Co7Pt intermetallic (Fm-3m) by SCAN (remark: doubtful: it includes the strain energy of another functional's geometry) → energy of mixing from Co and Pt in the Fm-3m structure -58.80 meV/atom
Ti3Al7 intermetallic (P-1), neutral aluminum vacancy defect (Vac_Al) (site 1 of 4), 30-atom supercell by hybrid DFT (HSE06) → density of states within about 0.4 eV of the Fermi level 0.343 states/eV per atom
AgAl3 intermetallic (P4/nmm), (110) surface plane, 6.1-Å-thick slab by hybrid DFT (HSE06) → calculated band gap 0.00 eV
Ba2PN3(110) surface (Cmcm), 16.4-Å-thick slab by SCAN → ionization energy 2.37 eV
Ag2AlTe3 (Cc), (010) surface, 13.3 Å film by DFT (PBEsol) → surface energy 0.39 J/m2
ZrRuFeSn (F-43m), (110) surface, 4.4 Å film by DFT (PBEsol) → surface energy 1.85 J/m2
ordered In0.25Ga0.75Se (Pmm2), phosphorus at the selenium position (P_Se) (site 2 of 4), substitution level 1/16 by r2SCAN+D3(BJ) (remark: doubtful: the moment doesn't fit the electron count, so bands are partly filled on this k-mesh) → net spin moment of the cell 0.562 μB, largest spin moment on one atom 0.176 μB
ScSbS3 (C2/m) by DFT (r2SCAN) → mean electron mass 0.71 m_e
FePt8 (I4/mmm) by DFT (PBEsol) → density of states within about 0.2 eV of the Fermi level 0.962 states/eV per atom, spin polarisation near the Fermi level -3.44 %, shear modulus (Hill average) 96.31 GPa, Young's modulus (Hill average) 258.9 GPa, elastic constant C11 419.8 GPa, elastic constant C12 179.3 GPa
CoPdO3 (cobalt palladium oxide) (R-3), neutral palladium vacancy defect (Vac_Pd), 40-atom supercell by DFT (PBEsol) → density of states within about 0.4 eV of the Fermi level 0.616 states/eV per atom
LuAu3 (Pmmn), (100) surface, 4.9 Å film by HISS+SOC → calculated band gap 0.00 eV
Cu4Hg2Si2Te3S5 (Pm) by hybrid DFT (HSE06) → volume 22.6 Å³/atom
ScPt9Sn2 intermetallic (P4/mmm), neutral platinum vacancy defect (Vac_Pt) (site 4 of 4), 24-atom supercell by HISS → density of states within about 0.4 eV of the Fermi level 0.329 states/eV per atom
In2SnS (indium tin sulfide) (I-42d), (110) surface plane, 4.4-Å-thick slab by DFT (r2SCAN) → mean distance to the nearest neighbour 2.623 Å, distance between the film's outermost nuclei 3.786 Å, shortest distance between two atoms 2.512 Å
L10 CoPt, iridium at the platinum position (Ir_Pt), Ir doping level: 12.5% by TM → density of states within about 0.4 eV of the Fermi level 1.065 states/eV per atom, spin polarisation near the Fermi level -43.28 %, net spin moment of the cell 18.28 μB, largest spin moment on one atom 1.918 μB
Ta3NbV2C3 (tantalum niobium vanadium carbide) (Cm), neutral carbon vacancy defect (Va_C) (next to 2 Nb, 3 Ta and 1 V), 27-atom cell, μi = μi(pure element) by PET-OMat-S (machine-learned potential) → defect formation energy 2.36 eV